Simulation summary

Mo3Be (Pm-3n); DFT (r2SCAN); magnetic moment: 0.00 Bohr magnetons per atom
LiMgPd2 (Fm-3m); DFT (r2SCAN); D_calc: 7.04 g/cm³; formation energy ΔE_cp relative to the most competing phases: -14 meV atom⁻¹; cohesive energy: 3.47 eV per atom; N(E_F): 0.18 per eV per atom
As2Hg5I4 (Cc); r²SCAN+rVV10; magnetic moment: 0.00 Bohr magnetons per atom
Ca2Y3Ge3 (P63/mcm); DFT (r2SCAN); D_calc: 4.53 g/cm³; formation energy ΔE_cp relative to the most competing phases: 26 meV atom⁻¹; cohesive energy: 4.37 eV per atom; N(E_F): 0.11 per eV per atom
AsO3Tl (Pma2); a calculation of effective masses (r²SCAN on HSE06's structure, without spin-orbit coupling); m_h* along the lightest direction: 2.28 mₑ; hole effective mass in the heaviest direction: 8.01 mₑ; VB1–VB2 splitting at the VBM: 0.08 eV; smallest splitting between the lowest and next conduction bands near the conduction band minimum: 1.50 eV; smallest separation ΔE_min to the next band for near-edge hole states: 0.00 eV
NbO10P3 (P21); DFT (r2SCAN); electronic dielectric constant: 2.70; lowest optical phonon frequency at Γ: 44 1/cm; max. Gamma-point phonon frequency (incl. LO/TO splitting): 1375 1/cm
Pd2Si2Th (I4/mmm); DFT (r2SCAN); volume-normalized absorption cross-section of a small spherical particle in water, averaged over λ = 700–1350 nm: 7.1 μm² per μm³; volume-normalized absorption cross-section of a small spherical particle in water, averaged over λ = 400–700 nm: 19.7 μm² per μm³
CaHO4Ta (Cm); r²SCAN+rVV10; volume per atom: 12.5 Å3/atom
NiSi3Y (Cmmm); DFT (r2SCAN); formation energy: -0.71 eV per atom
Ba2Cu2HgO4 (C2/m); r²SCAN with independent particles and HSE06's gap; ion-clamped dielectric constant within the independent-particle approximation (IPA): 4.34; Abbe number V_d: 14.9; spread of the absorption onset energy E_onset between polarisations: 0.52 eV; theoretical maximum solar cell efficiency for a film 500 nm thick: 3.8 %; optical absorption coefficient α at 589 nm: 0.00 per μm
I2NaO4Sb3 (P1); DD-RSH-CAM with spin-orbit coupling; calculated lowest direct band-to-band transition energy minus band gap in DD-RSH-CAM: 0.23 eV
AsBaMgSb (Imm2); r²SCAN+rVV10; D_calc: 5.09 g/cm³; cohesive energy: 3.53 eV per atom
Li3NiO5U (Cm); PET-OMat, Reuss's bound at 300 K (on a structure that the potential relaxed and DFT didn't); Reuss bulk modulus at room temperature from a machine-learning interatomic potential: 92 GPa
SSeY (P4/nmm); DFT (PBEsol); magnetic moment: 0.00 Bohr magnetons per atom
H6RbY2 (I4/mmm); phonons alone in r²SCAN, at 300 K; electronic mean free path ℓ at room temperature calculated with r²SCAN: 8.0 nm
NbPd2 (Immm); r²SCAN+rVV10; volume-normalized absorption cross-section of a small spherical particle in water, averaged over λ = 700–1350 nm: 4.5 μm² per μm³; volume-normalized absorption cross-section of a small spherical particle in water, averaged over λ = 400–700 nm: 11.0 μm² per μm³